First-principles data

crystal; symmetry; system; method; remark; hopping barrier for (001) biaxial strain of +2% [eV]
wurtzite ZnO; P63mc; Au migration by the interstitial mechanism, path: the lowest for long-range travel, charge +1; r2SCAN meta-GGA; "a rival form or path lies close; it may have changed its form; not checked against measurements"; 0.976